DFT results

Within ωB97M-V//ωB97X-D3(BJ), the gas-phase formation of AlClF2 and SiF(CH3)3 from AlF3 and SiCl(CH3)3 via ligand exchange is found to have an Eckart-barrier tunneling enhancement factor at the highest saddle point at 100 °C of 1, an Eckart-barrier tunneling enhancement factor at the highest saddle point at 200 °C of 1, an Eckart-barrier tunneling enhancement factor at the highest saddle point at 300 °C of 1 and an Eckart-barrier tunneling enhancement factor at the highest saddle point at 400 °C of 1.
Al(N(CH3)2)2I adsorbed on Al/Cu-terminated η2-CuAl(001) (axes b < c < a) was studied in rev-vdW-DF2 (remark: this method missed its lab check), where its surface binding energy of the adsorbate, Eb (negative if bound) equals -3.26 eV and its formation energy w.r.t. Al(s) + CH4(g) + NH3(g) + HI(g) + H2(g) equals -0.96 eV.
The band of the O-H stretch of hydrogen-bonded OH bonded to two Al (the lower in wavenumber of 2 such; one mode per cell) at the reacting site after the step O-H* + MoOCl4 → O-MoOCl3* + HCl on OH-terminated α-Al2O3(0001) with 15.3 bridging OH nm⁻² (lateral cell size 1.4 nm²) was studied in PBEsol (remark: the product may have lower forms), where its bond length averaged over the stretching bonds equals 0.989 angstrom.
A surface Si atom (bonded to H and 3 Si; 1.5 Å below the adsorbate-free surface's top heavy atom) beside reacted SiH3(NMe2) (split into C2H8FNSi (with F from the slab, with no bond to the surface) and H (on Si)) on F-covered Si(100)-p(2×1) with all dimers doubly occupied (one F per dimer Si) (at a coverage of 0.85/nm²) was studied in r2SCAN on r2SCAN+rVV10 geometries (remark: other products may be lower), where its ground-state partial charge on Si from Bader analysis equals 0.72 e and its final-state Bader charge of Si, including the core-hole charge equals -0.72 e.
Within rev-vdW-DF2, Ta(NH3)Cp(CO)4 adsorbed on N-terminated ε-TaN(10-11) is found to have a d_min(Ta–N), adsorbate Ta to surface N of 2.17 angstrom, a shortest bond between an Ta atom of the adsorbate and an Ta atom of the surface of 2.84 angstrom, a d_min(C–Ta), adsorbate C to surface Ta of 2.21 angstrom, a d_min(O–Ta), adsorbate O to surface Ta of 2.03 angstrom, a maximum C–C bond distance in the adsorbate of 1.47 angstrom and a d_max(Ta-C) within the adsorbate of 2.41 angstrom.
Within DD-RSH-CAM, Zn in an interstitial position in rhombohedral perovskite lanthanum aluminate is found to have a d_min(Zn–O), q = +2 of 1.92 angstrom, a d_min(Zn–O), q = +1 of 1.96 angstrom, a d_min(Zn–O), q = 0 of 2.01 angstrom and a d_min(Zn–O), q = -1 of 2.11 angstrom.
An O atom (bonded to 3 In; to 3 In and 1 Ga without the defect; 2.66 Å from the defect) at an O vacancy (charge +2; the missing O was bonded to 3 In and 1 Ga; nearest metals In at 2.4 Å, Ga at 2.5 Å, In at 2.5 Å, In at 2.6 Å and Ga at 3.3 Å) in a-In-Ga-O (cation ratio In:Ga = 2:1) was studied in r2SCAN (remark: not checked against measurements; a learned potential made the glass; includes a lasting rearrangement of the glass; without the cell's charged background, about 0.2 eV higher per unit of positive charge; with the core hole its sign may differ), where its initial-state O 1s core-level binding energy shift relative to the O average in the defect-free film equals -0.09 eV and its initial-state oxygen 1s core-electron binding energy minus that of the same atom without the defect equals -0.41 eV.
A defect pair of an In dopant on a Ga site and a Ga vacancy in gallium nitride (charge -1, spin 1, about Cs symmetry, nucleus: Ga with 4 N at 1.85 to 1.98 Å, 3.3 Å from the atom with the most spin, mean of 2 alike) was studied in PBEsol on HSE06 geometries (remark: the isotropic part lacks core polarization), where its isotropic hf interaction constant a of ⁶⁹Ga equals -11.9 MHz and its axial hyperfine coupling constant b of ⁶⁹Ga (with A∥ = a + 2b) equals 0.69 MHz.